First-principles data

We ran DFT (r2SCAN) on PdCu7 (Pmmm, orthorhombic) and found that its density of electronic states g(E) within roughly 0.4 eV on either side of the Fermi level is 0.283 states/eV per atom. We ran revPBE on the (11-20) surface of CdZn3S2Se2 (P3m1, trigonal) (slab thickness = 6.0 Å) (remark: doubtful: it includes the strain energy of another functional's geometry) and found that its surface energy is 0.3 J m⁻². We ran PET-OMat-S (machine-learned potential) on SnPbGe6Te8 (Cm, monoclinic) and found that its volume is 30 Å3/atom. When the (110) surface of ordered Hf0.5Zr0.5N (P4/mmm, tetragonal) (slab thickness = 9.0 Å) is calculated with DFT-PBEsol, the surface energy is 1.7 J m⁻². We ran MACE-MPA-0 (machine-learned potential) on the (001) surface of rock salt lithium iodide (slab thickness = 5.9 Å) and found that its surface energy is 0.1 J m⁻². When a two-dimensional crystal of ordered In0.5Ga0.5Se (R3m, rhombohedral) (2 ML) is calculated with PBE+D3(BJ) (remark: doubtful), the ionisation energy is 5.4 eV. When the (111) surface of antifluorite Mg2Sn (Fm-3m) (7.9 Å film) is calculated with revPBE, the ionisation energy is 3.4 eV. When HgAlInSe4 (C2, monoclinic) is calculated with HSE06@PBE, the calculated band-gap energy is 1.8 eV.